DFT results

When Al₂Ni₂PtCu (Amm2) is calculated with LDA, the density of states within about 0.2 eV of the Fermi level is 0.435 states/eV per atom. We ran GGA-PBEsol on GaAl₃Ru₂ (C2) and found that its shear modulus (Hill average) is 106.2 GPa, its Young's modulus (Hill average) is 266.4 GPa, its Poisson's ratio (Hill average) is 0.255, its longitudinal speed of sound in a polycrystal is 6.752 km/s, its transverse speed of sound in a polycrystal is 3.872 km/s and its elastic Debye temperature is 534.0 K. We ran MACE-MPA-0 (machine-learned potential) on Co5CuTi6 (Cmmm) (+1% biaxial strain in the (100) plane) and found that its energy relative to the unstrained cell is 1.572 meV/atom and its mean in-plane stress, positive in tension is 1.840 GPa. When Zn2SiSe4 (Fd-3m) is calculated with optPBE-vdW, the longitudinal speed of sound in a polycrystal is 4.119 km/s, the transverse speed of sound in a polycrystal is 1.876 km/s and the elastic Debye temperature is 224.1 K. We ran HSE on CdHgSSe (P3m1) (-1.6% biaxial strain in the (0001) plane) and found that its computed smallest direct gap is 0.724 eV. We ran GGA-PBEsol on PdCo₃Fe (Imm2) and found that its density of states within about 0.2 eV of the Fermi level is 0.964 states/eV per atom, its spin polarisation near the Fermi level is -67.36 % and its largest spin moment on one atom is 2.599 μB. When InNbO4 (P2/c) (-2% biaxial strain in the (001) plane) is calculated with PET-MAD-S 1.6 (machine-learned potential), the energy relative to the unstrained cell is 8.466 meV/atom and the mean in-plane stress, positive in tension is -5.763 GPa. We ran HSE on YGaGe (P63/mmc) and found that its volume is 20 Å³/atom. We ran GGA-PBEsol on VTi₃C₂P₂ (P3m1) and found that its volume is 12 Å³/atom. We ran GGA-PBEsol on TaHfO₄ (P4̄2₁m) and found that its formation energy is -3.0 eV/atom. We ran r2SCAN+D3(BJ) on Bi₂PTe₃ (Cm) and found that its density is 7.201 g/cm³, its mean distance to the nearest neighbour is 2.845 Å, its lattice constant a is 49.52 Å, its lattice constant b is 4.241 Å, its lattice constant c is 7.386 Å and its β of the conventional cell is 98.42 °. When GaV₃C₂ (P6₃/mmc) is calculated with HSE (remark: doubtful: it includes the strain energy of another functional's geometry), the formation energy is -0.7 eV/atom. We ran GGA-PBEsol on In₂Ta₅C₃ (R3̄m) and found that its formation energy is -0.5 eV/atom. When Sn₃GaMg₄Ba₂ (P4̄m2) (+1.5% axial strain in the [001] direction) is calculated with r²SCAN, the mean transverse strain is -0.449 %. We ran r²SCAN on Ti6AlGaN2 (Amm2) and found that its density is 4.987 g/cm³, its mean distance to the nearest neighbour is 2.207 Å, its lattice constant a is 8.339 Å, its lattice constant b is 3.082 Å, its lattice constant c is 10.67 Å and its mean distance from the Ti site to its 2 nearest neighbours is 2.088 Å. We ran GGA-PBEsol on Ni₂CoTi (P4/mmm) and found that its magnetic moment is 0.2 μB/atom. We ran LDA on Ni₂ZrGe (P6₃/mmc) and found that its density of states within about 0.2 eV of the Fermi level is 0.723 states/eV per atom. We ran SOGGA11 on Nb₅Te₄ (I4/m) (under biaxial strain of +1% in the (001) plane) and found that its density of states within about 0.2 eV of the Fermi level is 0.610 states/eV per atom. When Al₄NiAgRu₂ (P4mm) is calculated with PBEsol+DMFT, the largest lasting moment of a d shell in the paramagnet is 0.104 μB, the largest instantaneous moment of a d shell is 1.364 μB and the mass enhancement of the quasiparticles is 1.133. When Pu2Pt2Sn (P4/mbm) is calculated with GGA-PBEsol, the lattice constant a is 7.547 Å, the lattice constant c is 3.774 Å, the density is 15.41 g/cm³ and the mean distance to the nearest neighbour is 2.832 Å. We ran RS-DDH on C2H9N4O4Sb (Cc) and found that its computed smallest direct gap is 6.322 eV. When LiGe₂P₃ (Cm) is calculated with PBEsol+D3(BJ) (remark: doubtful: it includes the strain energy of another functional's geometry), the energy relative to the Imm2 order is 65.36 meV/atom. We ran PET-OMAD-S+D3(BJ) (machine-learned potential) on Bi2Te3 (P-3m1) (+1% biaxial strain in the (0001) plane) and found that its energy relative to the unstrained cell is 1.193 meV/atom and its mean in-plane stress, positive in tension is 0.552 GPa. We ran PBEsol+DMFT on IrFe₅ (Cmmm) (at 5 GPa) and found that its largest lasting moment of a d shell in the paramagnet is 1.984 μB and its largest instantaneous moment of a d shell is 2.442 μB. When Ba2Sn3Ge (Imm2) is calculated with GGA-PBEsol, the volume is 33 Å³/atom. When Co₄Nb₃TaP₄ (Pm) (sheared by +6.75% between the [100] and [001] axes) is calculated with LDA (remark: doubtful: the average over energy may be far from the value at the Fermi level itself, and can even change the other way), the density of states within about 0.4 eV of the Fermi level is 0.700 states/eV per atom. When Ni₂Cr (Pnma) is calculated with r²SCAN, the density of states within about 0.4 eV of the Fermi level is 1.159 states/eV per atom, the shear modulus (Hill average) is 97.32 GPa, the Young's modulus (Hill average) is 259.1 GPa, the Poisson's ratio (Hill average) is 0.331, the longitudinal speed of sound in a polycrystal is 6.606 km/s and the transverse speed of sound in a polycrystal is 3.320 km/s. We ran r2SCAN+rVV10 on Ni₂Ir₂Ru₃ (R3̄m) and found that its density of states within about 0.2 eV of the Fermi level is 1.209 states/eV per atom. We ran DD-PBE0 on Ca3HfTiO7 (I4mm) and found that its computed smallest direct gap is 3.974 eV. We ran GGA-PBEsol on Ta4Nb3W (P4/mmm) and found that its computed band gap is 0.0 eV. We ran PET-OMat-S (machine-learned potential) on AlCo₅ (P6̄2m) ((0001) plane strained biaxially by +2%, remaining dimensions unchanged) and found that its energy relative to the unstrained cell is 11.44 meV/atom and its mean in-plane stress, positive in tension is 7.840 GPa. When HfGaCr₃Se₈ (R3m) (magnetic configuration: parallel) is calculated with MGGAC, the magnetic moment is 0.7 μB/atom.